Calculated properties

cubic Ba1 Si2 (space group #212) (ε<sub>biax</sub> = -2.4% in the (001) plane) was studied in SOGGA, where its E<sub>strained</sub> − E<sub>unstrained</sub> equals 8.422 meV per atom and its half-trace of the in-plane stress tensor (compression negative) equals -2.296 GPa.
Within rigid-ion Morse (force field), monoclinic Al1 O3 Sc1 (space group #11) (+3% biaxial strain in (100), no Poisson relaxation) is found to have an E<sub>strained</sub> − E<sub>unstrained</sub> of 23.58 meV per atom and a half-trace of the in-plane stress tensor (compression negative) of 10.12 GPa.
orthorhombic Ag2 O3 (space group #43) (+1.5% axial strain in the [001] direction) was studied in SevenNet-l3i5+D3(BJ) (machine-learned potential), where its E<sub>strained</sub> − E<sub>unstrained</sub> equals 0.379 meV per atom and its uniaxial stress (tension positive) equals 0.578 GPa.
Within PET-OMat-S (machine-learned potential), C40 CrSi<sub>2</sub> (space group #180) (ε<sub>biax</sub> = -1.5% in the (0001) plane) is found to have an E<sub>strained</sub> − E<sub>unstrained</sub> of 6.727 meV per atom and a half-trace of the in-plane stress tensor (compression negative) of -6.284 GPa.
Within HSEsol, trigonal In2 N1 P1 (space group #156) (ε<sub>biax</sub> = -0.75% in the (0001) plane) is found to have an E<sub>strained</sub> − E<sub>unstrained</sub> of 1.114 meV per atom and a half-trace of the in-plane stress tensor (compression negative) of -1.236 GPa.
Within r²SCAN+rVV10, monoclinic S3 Zr1 (space group #11) (+0.75% axial strain in the [100] direction) is found to have an E<sub>strained</sub> − E<sub>unstrained</sub> of 0.339 meV per atom and a uniaxial stress (tension positive) of 0.756 GPa.
monoclinic Br1 Cl1 H2 O2 Pb1 Sr1 (space group #8) (+1% axial strain in the [100] direction) was studied in PET-OMat-S (machine-learned potential), where its E<sub>strained</sub> − E<sub>unstrained</sub> equals 0.147 meV per atom and its uniaxial stress (tension positive) equals 0.225 GPa.
Within PET-MAD-S 1.6 (machine-learned potential), tetragonal Si2 Sn1 (space group #141) (ε<sub>biax</sub> = +1.6% in the (110) plane) is found to have an E<sub>strained</sub> − E<sub>unstrained</sub> of 4.080 meV per atom and a half-trace of the in-plane stress tensor (compression negative) of 1.625 GPa.
hexagonal Lu1 Na1 O2 (space group #194) (-2% axial strain in the [1-100] direction) was studied in PET-OMAD-S (machine-learned potential), where its E<sub>strained</sub> − E<sub>unstrained</sub> equals 4.423 meV per atom and its uniaxial stress (tension positive) equals -5.322 GPa.
Within rVV10, monoclinic As2 Se3 (space group #12) (-3% axial strain in the [100] direction) is found to have an E<sub>strained</sub> − E<sub>unstrained</sub> of 3.214 meV per atom and a uniaxial stress (tension positive) of -1.472 GPa.
rhombohedral As2 S1 Se2 (space group #166) (ε<sub>biax</sub> = +1.5% in the (0001) plane) was studied in LDA, where its E<sub>strained</sub> − E<sub>unstrained</sub> equals 3.884 meV per atom and its half-trace of the in-plane stress tensor (compression negative) equals 1.941 GPa.
rhombohedral Ga1 S1 (space group #166) (uniaxial [11-20] strain of -3%, laterally clamped) was studied in r²SCAN+D3(BJ), where its E<sub>strained</sub> − E<sub>unstrained</sub> equals 8.084 meV per atom and its uniaxial stress (tension positive) equals -3.999 GPa.